Calculated properties

## YMg3Ir (space group P21/m)
DFT-r2SCAN results
partial DOS of Y 4d states at EF per eV and Y atom: 0.85
partial DOS of Ir 5d states at EF per eV and Ir atom: 0.37

## ytterbium zinc phosphide (YbZn2P2) (space group P-3m1, #164)
DFT-r2SCAN results
L*: 64
CIELAB a* (+ red, − green): 2
CIELAB yellow-blue coordinate b*: -8
C*ab: 8

## Ce2SiO4Se (space group Pbcm, #57)
r²SCAN+U results
shear modulus G: 51.8 GPa
Young modulus: 134 GPa
Poisson's ratio (μ): 0.29
theoretical density: 5.90 g cm⁻³
modulus of hydrostatic compression: 105 GPa
universal anisotropy: 0.13
expt.: density 6.01 g/cm³ (orthorhombic, single crystal, 153 K, X-ray)

## Nb-Mn-Ni compound NbMnNi2 (space group P4/mmm, #123)
DFT-r2SCAN results
L*: 82
CIELAB a* (+ red, − green): -1
CIELAB yellow-blue coordinate b*: 1
C*ab: 1